orthorhombic NaSn₃P₃ (space group Pmc2₁)
functional: HSE06
calculated band gap E_g: 1.7 eV

orthorhombic SmInS₃ (space group Pnma)
functional: the study of doping limits (r2SCAN, against HSE06's band edges)
p-type doping limit above the VBM: 0.21 eV
n-type Fermi-level limit below E_C: 0.19 eV

rock salt SnTe
functional: HSE06
calculated band gap E_g: 0.2 eV
lab value: band gap 0.18 eV (NaCl type, 300 K)

trigonal Ti₂NbC₃ (space group P3̄m1), (101̄2) facet
functional: the study of adsorption in HSE06 (starting from r2SCAN's structures)
hydrogen adsorption energy calculated with the HSE06 hybrid functional: -0.41 eV